First-principles data

formula & space group & case & method & remark & result \\
\hline
3C-silicon carbide & - & (O_C–P_Si) defect complex, minimum-energy configuration at every charge state & r2SCAN & not checked against measurements & lowest principal value of the force dipole tensor at defect charge q = +1, Fermi level at the top of the valence band (positive when it dilates the crystal) -8.3 eV; intermediate principal value of the elastic dipole tensor (positive = expansive) for charge state +1, Fermi level at the VBM -8.3 eV; highest elastic dipole principal value for the defect with charge +1, Fermi level at the top of the valence band (expansion positive) 19.3 eV \\
sapphire (alumina) & - & Ru_i center, at the energy minimum of the migration path & HSE06 & a rival form or path lies close; the supercell may bias an open shell's anisotropy; not checked against measurements & lowest principal value of the force dipole tensor at defect charge q = +1, Fermi level at the top of the valence band (positive when it dilates the crystal) 19.0 eV; intermediate principal value of the elastic dipole tensor (positive = expansive) for charge state +1, Fermi level at the VBM 21.2 eV; highest elastic dipole principal value for the defect with charge +1, Fermi level at the top of the valence band (expansion positive) 36.5 eV \\
β-gallium oxide & C2/m, #12 & Pb_Ga center, minimum-energy configuration at every charge state & r2SCAN & not checked against measurements & lowest principal value of the force dipole tensor at defect charge q = -1, Fermi level at the top of the valence band (positive when it dilates the crystal) 20.0 eV; intermediate principal value of the elastic dipole tensor (positive = expansive) for charge state -1, Fermi level at the VBM 21.6 eV; highest elastic dipole principal value for the defect with charge -1, Fermi level at the top of the valence band (expansion positive) 26.4 eV \\
m-hafnium oxide & - & (Mg_Hf–N_O) defect complex, minimum-energy configuration at every charge state & r2SCAN & not checked against measurements & lowest principal value of the force dipole tensor at defect charge q = +1, Fermi level at the top of the valence band (positive when it dilates the crystal) -2.6 eV; intermediate principal value of the elastic dipole tensor (positive = expansive) for charge state +1, Fermi level at the VBM 4.8 eV; highest elastic dipole principal value for the defect with charge +1, Fermi level at the top of the valence band (expansion positive) 9.8 eV \\
diamond cubic silicon & Fd-3m, #227 & (Al_Si–Co_i) defect complex, minimum-energy configuration at every charge state & HSE06 & - & algebraically smallest eigenvalue of Pij, the elastic dipole tensor, in the 0 charge state (positive if the crystal expands) 4.3 eV; intermediate principal elastic dipole component, charge 0 (sign convention: positive = expansive) 4.3 eV; elastic dipole tensor, max. principal value (q = 0, > 0 for expansion) 6.4 eV \\
alpha-MoSi2 & I4/mmm & Sb on Si's site & PBEsol & not checked against measurements & lowest eigenvalue of the elastic dipole tensor (positive for lattice expansion) 11.4 eV; second-largest principal component of the elastic dipole tensor (positive if the defect expands the lattice) 13.1 eV; largest principal value of the elastic dipole tensor (positive for lattice expansion) 13.1 eV \\
monoclinic InGaZnO4 (IGZO) & P2/m, #10 & (H_i–O_i) defect complex, ordered cations, ground-state configuration in each charge state & HSE06 & the pair may not be bound; the supercell may bias an open shell's anisotropy; not checked against measurements & lowest principal value of the force dipole tensor at defect charge q = +2, Fermi level at the top of the valence band (positive when it dilates the crystal) 10.7 eV; intermediate principal value of the elastic dipole tensor (positive = expansive) for charge state +2, Fermi level at the VBM 14.3 eV; highest elastic dipole principal value for the defect with charge +2, Fermi level at the top of the valence band (expansion positive) 37.5 eV \\
β-silicon nitride & - & (Mg_Si–O_i) defect complex, minimum-energy configuration at every charge state & HSE06 & not checked against measurements & lowest principal value of the force dipole tensor at defect charge q = -2, Fermi level at the top of the valence band (positive when it dilates the crystal) 7.0 eV; intermediate principal value of the elastic dipole tensor (positive = expansive) for charge state -2, Fermi level at the VBM 20.6 eV; highest elastic dipole principal value for the defect with charge -2, Fermi level at the top of the valence band (expansion positive) 27.2 eV \\
wurtzite AlN & P63mc & As on Al's site, in its lowest form at each charge & DD-r²SCAN & not checked against measurements & lowest principal value of the force dipole tensor at defect charge q = -2, Fermi level at the top of the valence band (positive when it dilates the crystal) 12.6 eV; intermediate principal value of the elastic dipole tensor (positive = expansive) for charge state -2, Fermi level at the VBM 20.2 eV; highest elastic dipole principal value for the defect with charge -2, Fermi level at the top of the valence band (expansion positive) 27.3 eV \\
MnP-type nickel monosilicide & Pnma, #62 & O_i center, at the energy minimum of the migration path & PBEsol & a rival form or path lies close; not checked against measurements & lowest eigenvalue of the elastic dipole tensor (positive for lattice expansion) 9.5 eV; second-largest principal component of the elastic dipole tensor (positive if the defect expands the lattice) 11.5 eV; largest principal value of the elastic dipole tensor (positive for lattice expansion) 16.4 eV \\
α-gallium nitride & - & Ni_Ga center, minimum-energy configuration at every charge state & HSE06 & not checked against measurements & algebraically smallest eigenvalue of Pij, the elastic dipole tensor, in the 0 charge state (positive if the crystal expands) -0.9 eV; intermediate principal elastic dipole component, charge 0 (sign convention: positive = expansive) -0.9 eV; elastic dipole tensor, max. principal value (q = 0, > 0 for expansion) -0.8 eV \\
quartz (silica) & P3221, #154 & Cd_Si center, minimum-energy configuration at every charge state & DD-r²SCAN & not checked against measurements & lowest principal value of the force dipole tensor at defect charge q = -2, Fermi level at the top of the valence band (positive when it dilates the crystal) 0.7 eV; intermediate principal value of the elastic dipole tensor (positive = expansive) for charge state -2, Fermi level at the VBM 2.8 eV; highest elastic dipole principal value for the defect with charge -2, Fermi level at the top of the valence band (expansion positive) 11.7 eV \\